hybrid DFT (HSE06) gives a neutral Pt vacancy (site 2 of 3) in Y2RhPt5 (Pbam) (32-atom cell) a DOS within ~0.4 eV of E<sub>F</sub> of 0.605 states/eV per atom.
hybrid DFT (HSE06) predicts that the (11-20) face of Cd<sub>3</sub>ZnSTe<sub>3</sub> (R3m) (t<sub>film</sub> = 4.4 Å) has a calculated band-gap energy of 2.90 eV.